First-principles data

Im-3m Cs(110) on Cmcm Fe3Al2Si4(010)
functional: r²SCAN+rVV10
shortest interatomic distance across the interface: 3.48 Å
contact potential difference Φ(film) − Φ(substrate): -2.97 eV